Calculated properties

Compound; Space group; System; Functional; Remark; Result
Fe2PtNi9; P4/mmm; +3% isotropic strain within the (001) plane; r2SCAN; -; net magnetic moment μ 1.1 Bohr magnetons per atom
Ba2TiSnO6; Fm-3m; -; PBEsol; -; "unit cell dimension a 8.103 Å; mass density 6.707 g/cc; mean NN distance 2.164 Å; shortest bond length from Ti to its first coordination sphere 1.977 Å; maximum distance from Ti to its first-shell neighbors 1.977 Å"
YAgTe2; P-421m; -2% uniaxial strain along [110]; PBEsol; -; avg. transverse strain ε_T 0.554 %
Mg2Zn3S4Se; R3m; under uniaxial strain of +4.5% in the [11-20] direction, other dimensions fixed; PBEsol; -; directionally averaged hole effective mass (harmonic mean) 0.609 m_0
Li3AgCl3Br; I4mm; -2% uniaxial strain along [110]; PBE+D3; -; volume per atom 19 A^3/atom
CrNbO4; Cmmm; +0.75% uniaxial strain parallel to [010]; r2SCAN; -; maximum local spin moment 2.840 μ_B
ZrPI; -; sheet, +1% equibiaxial in-plane strain; HSE06@PBE; -; calculated min. direct gap 2.855 eV
In3GaN4; P63mc; -; GFN1-xTB (tight binding); -; volume per atom 16 A^3/atom
Cd2ZnSSe2; Cm; +1% biaxial strain in the (100) plane; HSE06@PBE; doubtful: the k-mesh, or the interpolation on it, may be too coarse; calculated band gap E_g 1.6 eV
ZrSi5N8; I-4; on the lattice of GeSi5N8; B3LYP; -; calculated band gap E_g 5.4 eV
Mg2Pt; P6222; +2% isotropic strain within the (10-10) plane; PBEsol; -; calculated band gap E_g 0.0 eV
FePdNi2; P4/mmm; -; revTPSS; doubtful; ⟨v_F⟩ 3.136 10⁵ m/s